formula & space group & system & functional & remark & result \\
\hline
homogeneous gas reaction in which HfF₄ and SnCl₄ swap ligands to yield HfClF₃ and SnCl₃F & - & - & CCSD(T)//ωB97X-D3(BJ) & not checked against measurements; its basis overbinds saddles with such heavy atoms, so the barrier is probably too low & ΔHTS (298 K, singlet, step 1 of 2, vs. separated reactants) -12.2 kJ mol⁻¹ \\
hydroxylated monoclinic HfO₂(001) surface (7.6 bridging OH/nm²) & - & C atom (bonded to 2 H, C and S) of intact adsorbed EtSH, areal coverage of 0.95 per square nanometer & r²SCAN ΔSCF on r²SCAN+rVV10 geometries & its lab check passed, but had no case like this & C 1s BE (vs. E_vac of the adsorbate-free surface, one-point calibration to experiment) 290.88 eV \\
GaP & F4̄3m, No. 216 & Ga vacancy at the P-core 30° Shockley partial, Burgers vector 1/6⟨112⟩, line along ⟨110⟩, glide plane (111), core structure: glide set, with its core atoms paired along the line, one defect per 15.4 Å of line & r2SCAN & this method missed its lab check in Si; includes the potential of a charged line, which depends on the cell; a neighbour fills the vacancy at the core or in the bulk & binding energy to the dislocation (positive = attractive) for a mid-gap Fermi level, charge state -1 at the core and -2 in the bulk 1.14 eV; segregation energy to the dislocation for charge state +1, sign chosen so that positive means attraction 1.27 eV; segregation energy to the dislocation for charge state -1, sign chosen so that positive means attraction 1.48 eV; segregation energy to the dislocation for charge state -2, sign chosen so that positive means attraction 1.36 eV; segregation energy to the dislocation for charge state -3, sign chosen so that positive means attraction 1.27 eV \\
amorphous In-Ga-Zn oxide (In:Ga:Zn = 3:1:2) & - & O atom (neighbours Ga at 1.85 Å (which has 4 O), Zn at 2.00 Å (3 O), In at 2.05 Å (5 O), Zn at 2.42 Å (6 O); 2.78 Å from the defect) at an O vacancy (charge 0; the missing O was bonded to 1 In and 2 Zn; nearest metals Zn at 1.7 Å, Zn at 1.8 Å, In at 1.8 Å, In at 3.2 Å and Ga at 3.5 Å) & LAK with a full core hole on r²SCAN geometries & such values missed their lab check; a learned potential made the glass & O K-edge XAS onset shift vs. the same atom in the defect-free structure -0.14 eV; ΔE_centroid (O K-edge XAS, relative to the same atom without the defect) -0.13 eV \\
Ge–Ge bond cleavage by water in the Ge cluster model Ge(OH)F₂-GeH₃ in the aqueous phase & - & 3 additional explicit water molecules, pure water, associative mechanism & ωB97M-V/SMD//B3LYP-D4 & this method missed its lab check; the change with temperature is unreliable; ωB97M-V's barriers for Ge and SiGe are far above those from measured etch rates & activation free energy at 80 °C (largest rise from the reactants or any earlier minimum) 189.6 kJ mol⁻¹; log10 of the reaction rate per bond in 1/s from the Eyring equation for pure water at 80 °C -15.2; activation free energy at 160 °C (largest rise from the reactants or any earlier minimum) 203.8 kJ mol⁻¹; log10 of the reaction rate per bond in 1/s from the Eyring equation for pure water at 160 °C -11.6 \\
luzonite-type Ga₃AlAs₄ & - & Te_As, alloy with ordered site occupancies, growth conditions best suited to forming the defect, μ_Te − μ_Te(elemental) = -0.89 eV, μ_As − μ_As(elemental) = -0.9 eV & r²SCAN with HSE06 band edges & not checked against measurements & ΔEf(q = +1) with the Fermi energy at the VBM -0.33 eV; ΔEf(q = -1) with the Fermi energy at the VBM 3.51 eV; defect formation energy with EF halfway between the VBM and CBM 0.50 eV \\
α-cristobalite SiO₂(101) surface with 4.9 single silanols/nm² & - & etch step (*O)ZrF3 + HCl(g) → *OH + ZrClF3(g) (HCl breaking the last Zr-O back bond; once the site has reacted with 2 HF; Zr in place of the reacting Si atom; the site also has a dative bond to *OH), computational cell spanning 1.63 nm² in the surface plane & r²SCAN+rVV10 & - & ΔE_ZPE, adsorbed reactant to TS 0.06 eV; ZPE correction to the transition-state energy relative to the separated reactants 0.13 eV; zero-point vibrational energy (ZPVE) correction to the pre-reaction adsorption energy 0.07 eV; zero-point contribution to ΔE_rxn from separated reactants to separated products 0.09 eV \\
amorphous-phase Al₃O₃N & - & reaction Al-O + NH3 → Al-NH2 + H-O of one molecule with one Al-O bond, at one 1.78 Å bond picked for a low transition state and for a low product, with the attacked Al bonded to 4 O and 1 N, and the leaving O to 3 Al at angles of 131° and 134° to the bond & r²SCAN on r²SCAN+rVV10 geometries & the same calculation in r2SCAN+rVV10 missed its lab check on reaction energies; a learned potential made the glass; other bonds change too; the search is unsure in glasses with a metal; the attacked bond doesn't fully break & energy of reaction from the separated gas molecule and glass, negative when energetically favored 0.36 eV \\
subsurface interstitial F under the N-terminated ε-TaN(10-11) surface & - & the most weakly bound atom of an adsorbed layer of 4.8 F atoms/nm² (4 per cell), with the others left on the surface, most stable site up to 2.15 Å deep & BEEF-vdW on rescaled rev-vdW-DF2 geometries & the same calculation in rev-vdW-DF2 missed its lab check on pure metals; metastable, as a structure with a displaced host atom lies lower & relative energy (on-surface fluorine taken as zero) 3.91 eV \\
gas-phase reaction Ti(OMe)3(OtBu) → Ti(OMe)3 + OtBu & - & - & a collision-limit estimate on r²SCAN-D4//PBE0-D3(BJ) & not checked against measurements & upper-limit estimate of log10(k∞ / s⁻¹) at T = 200 °C -24.7; upper-limit estimate of log10(k∞ / s⁻¹) at T = 300 °C -16.8; upper-limit estimate of log10(k∞ / s⁻¹) at T = 400 °C -11.3 \\
Co(0001) (clean surface) & - & Pt atom (bonded to 7 C) of intact adsorbed Pt(MeCp)Me3, areal coverage of 1.19 per square nanometer & r²SCAN on r²SCAN+rVV10 geometries & at best metastable, as a reacted form is lower; a charge-transfer final state, so the main line may lie higher & Bader charge on Pt in the core-hole state, including the charge of the hole 0.45 e; Bader electrons gained by the adsorbate upon core-hole creation (overestimates the charge transfer) 0.83 \\
amorphous In-Zn mixed oxide with a molar In-to-Zn ratio of 5:1 & - & In atom (bonded to 6 O; 3.84 Å from the defect) at interstitial H (charge -1; as H on metal; nearest metals Zn at 1.7 Å, In at 2.2 Å, In at 2.4 Å, Zn at 3.1 Å and In at 3.1 Å) & r2SCAN & not checked against measurements; a learned potential made the glass; usually not the lowest form at this charge; includes a lasting rearrangement of the glass; without the cell's charged background, about 0.2 eV higher per unit of positive charge; with the core hole its sign may differ & In 1s XPS binding energy shift (initial-state approximation) referenced to the mean of all In sites in the defect-free film 0.41 eV; initial-state In 1s core-level binding energy shift relative to the same atom in the defect-free structure 0.03 eV \\
otherwise clean GaN(10-10), strained by −1.5% in its plane & - & reaction NH3(g) + CH3* → NH2* + CH4(g) (exchange with a surface group; the molecule's H atom bonds to the surface group's C atom, and the rest of the molecule stays on the surface) at a surface Ga atom, a neighbouring N bears H, 1.28 nm² cell & r²SCAN+rVV10 & not checked against measurements & binding energy before reaction (negative if bound) -1.73 eV; reaction energy ΔE, separated reactants → separated products -0.47 eV; pre-desorption reaction energy, from separated reactants to adsorbed products -0.78 eV; energy needed to release the adsorbed product into the gas phase 0.30 eV \\
4-atom Pt cluster on the Rh(111) surface & - & before reaction with the surface & PBEsol & the same calculation in r2SCAN+rVV10 missed its lab check; a larger cell may hold a lower, longer shape & energy difference between heaped or upright and flat-lying structures (former minus latter) 1.01 eV \\
dissociation of adsorbed CH₃CH₂I into adsorbed CH₃CHI and H on F-precovered Ru(0001) (11.8 F atoms per nm²) & - & 1.02 nm² of surface per periodic cell & harmonic transition-state theory on optB88-vdW//rev-vdW-DF2 & the same calculation in rev-vdW-DF2 missed its lab check on clean surfaces' barriers; the barrier may be far too high, as the path may not begin at the reactant's lowest pose & log10(kf/s⁻¹) at 200 °C -7.0; log10(kf/s⁻¹) at 300 °C -3.7; log10(kf/s⁻¹) at 400 °C -1.4; log10 kb (s⁻¹ per site, unit coverages) at 300 °C 11.5; log10 of the reactive sticking probability at 300 °C, assuming no blocking by the layer -8.3 \\
antipolar orthorhombic (Pbca) HfO2 with Se on 3.12% of the anion sites & - & σ = 0, Hf₃₂O₆₂Se₂ supercell & r2SCAN & not checked against measurements & ΔE relative to the polar Pca2_1 phase -20.8 meV per formula unit \\